Calculated properties

dissociation of adsorbed W((CH$_{3}$)$_{3}$CN)(N(CH$_{3}$)$_{2}$) into W(N(CH$_{3}$)$_{2}$)* and (CH$_{3}$)$_{3}$CN* on W(110) by rev-vdW-DF2 (remark: this method missed its lab check; an earlier saddle may be higher; the saddle is mainly another motion than the bond's breaking) -> activation barrier from the adsorbed reactant 0.59 eV
cleavage of iodine from surface-bound SiH$_{2}$I$_{2}$, with SiH$_{2}$I and I both staying adsorbed, on tetragonal MoSi$_{2}$(112) terminated by silicon by r²SCAN+rVV10//rev-vdW-DF2 (remark: the same calculation in rev-vdW-DF2 missed its lab check) -> activation barrier from the adsorbed reactant 0.22 eV, energy of the transition state relative to the gas-phase reactant -0.43 eV
CHCCCHCHC* dissociation into CHCHCCCH* and C* on the Ni/Si-terminated NiSi(111) surface by optB88-vdW//rev-vdW-DF2 (remark: the same calculation in rev-vdW-DF2 missed its lab check) -> activation barrier from the adsorbed reactant 1.29 eV
surface reaction cyclo[CH(SiH$_{2}$)CHCHCHCH]* → cyclo[CH(SiH)CHCHCHCH]* + H* on a C54-TiSi$_{2}$(111) surface terminated by Si by rev-vdW-DF2 (remark: this method missed its lab check) -> activation barrier from the adsorbed reactant 0.27 eV
loss of one F atom from adsorbed SiF$_{4}$ to the Ir(211) surface, leaving SiF$_{3}$* and F* by rev-vdW-DF2 (remark: this method missed its lab check) -> activation barrier from the adsorbed reactant 0.72 eV, energy of the transition state relative to the gas-phase reactant 0.48 eV
the reaction CH3O* → HCHO* + H* on Al-terminated γ-TiAl(110) by r²SCAN+rVV10//rev-vdW-DF2 (remark: the same calculation in rev-vdW-DF2 missed its lab check; the slab's lower magnetic state isn't used) -> activation barrier from the adsorbed reactant 1.46 eV
cleavage of chlorine from surface-bound SiH$_{2}$Cl$_{2}$, with SiH$_{2}$Cl and Cl both staying adsorbed, on tetragonal WSi$_{2}$(112) terminated by silicon by rev-vdW-DF2 (remark: this method missed its lab check) -> activation barrier from the adsorbed reactant 0.48 eV, energy of the transition state relative to the gas-phase reactant 0.10 eV
surface reaction CH$_{3}$N_ads → CH$_{3}$_ads + N_ads on HfN(100) terminated by both Hf and N atoms by RPBE//rev-vdW-DF2 (remark: the program warned about an electronic state) -> activation barrier from the adsorbed reactant 2.46 eV